Computed values

- P6/mmm ZrB2(11-20) on Fm-3m Cu(111), fit 4: r2SCAN+rVV10 work of separation W_sep 3.68 J/m2, minimum atom–atom distance between film and substrate 2.09 Å, Φ(ZrB₂) − Φ(Cu) -0.829 eV
- In0.25Ga0.75As/In0.9375Ga0.0625As0.8125P0.1875 on InP(001): HSE06 + spin-orbit coupling CBM of In₀.₉₃₇₅Ga₀.₀₆₂₅As₀.₈₁₂₅P₀.₁₈₇₅ relative to In₀.₂₅Ga₀.₇₅As -0.138 eV, VBM of In₀.₂₅Ga₀.₇₅As relative to In₀.₉₃₇₅Ga₀.₀₆₂₅As₀.₈₁₂₅P₀.₁₈₇₅ 0.0532 eV, calculated band gap Eg of In₀.₂₅Ga₀.₇₅As 0.609 eV, calculated band gap Eg of In₀.₉₃₇₅Ga₀.₀₆₂₅As₀.₈₁₂₅P₀.₁₈₇₅ 0.523 eV
- NiW on an a-Al₂O₃ substrate: r2SCAN with HSE06 band edges (remark: a learned potential made the glass; doubtful) p-type Schottky barrier 4.17 eV
- Cmcm FeAl₆ (001)/Pnnm Bi₂O₂S (110) stack: r2SCAN+rVV10 (remark: this method failed a lab check: work of separation) work of separation W_sep 2.28 J/m2